First-principles data

Calculations on Hf2Ta4SiGe3 in Amm2 with r2SCAN yield a theoretical energy gap of 0.00 eV.

With PBEsol, we obtain for Zr2RhNi6 in C2/m a DOS near EF (about ±0.2 eV) of 0.985 states/eV per atom.

Calculations on a (11-20)-oriented LiYbPb surface in P-6m2 (9.7 Å film) with r2SCAN+rVV10 yield a surface energy γ of 0.99 J/m2.

With HISS, we obtain for a neutral Zr vacancy defect (site 3 of 4) in Hf4Zr4CN7 in Cm (48-atom cell) a DOS near EF (about ±0.4 eV) of 0.199 states/eV per atom.